Simulation summary

At the binary-encounter-Bethe (BEB) theory on Hartree-Fock orbitals with an ωB97M-V threshold level, gaseous Al2Cl6 (name: aluminium trichloride dimer) (remark: not checked against measurements) shows a total electron impact ionisation cross-section at 100 eV of 20.7 Å², a total electron impact ionisation cross-section at 200 eV of 16.0 Å², a total electron impact ionisation cross-section at 500 eV of 9.16 Å² and a total electron impact ionisation cross-section at 1000 eV of 5.49 Å².
At the binary-encounter-Bethe (BEB) theory on Hartree-Fock orbitals with an ωB97M-V threshold level, gaseous HfOCl2 (name: dichlorooxohafnium) (remark: not checked against measurements; Hartree-Fock's electronic state may differ from DFT's) shows a total electron impact ionisation cross-section at 100 eV of 10.9 Å², a total electron impact ionisation cross-section at 200 eV of 8.75 Å², a total electron impact ionisation cross-section at 500 eV of 5.18 Å² and a total electron impact ionisation cross-section at 1000 eV of 3.15 Å².
At the binary-encounter-Bethe (BEB) theory on Hartree-Fock orbitals with an ωB97M-V threshold level, gaseous WH2F4 (name: tetrafluorodihydridotungsten) (remark: not checked against measurements; Hartree-Fock's electronic state may differ from DFT's) shows a total electron impact ionisation cross-section at 100 eV of 7.96 Å², a total electron impact ionisation cross-section at 200 eV of 7.35 Å², a total electron impact ionisation cross-section at 500 eV of 4.88 Å² and a total electron impact ionisation cross-section at 1000 eV of 3.12 Å².
At the binary-encounter-Bethe (BEB) theory on Hartree-Fock orbitals with an ωB97M-V threshold level, gaseous C2F5 (name: pentafluoroethyl radical) (remark: not checked against measurements) shows a total electron impact ionisation cross-section at 100 eV of 7.19 Å², a total electron impact ionisation cross-section at 200 eV of 6.90 Å², a total electron impact ionisation cross-section at 500 eV of 4.71 Å² and a total electron impact ionisation cross-section at 1000 eV of 3.04 Å².